Computed values

A surface Hf atom (bonded to 5 O, and to F of the adsorbate; 1.2 Å below the adsorbate-free surface's top heavy atom) beside reacted XeF2 (split into Xe (with no bond to the surface) and 2 × F (on Hf)) on hydroxylated m-HfO2(001) slab with 7.6 bridge-bonded OH per nm² of surface (coverage 0.95 × 10¹⁴ cm⁻²) was studied in HSE06 ΔSCF on r2SCAN+rVV10 geometries (remark: its lab check passed, but had no case like this; other products may be lower; less sure for a transition metal in a compound), where its binding energy offset of the hafnium 4f7/2 photoemission peak from the substrate's own peak equals 0.50 eV.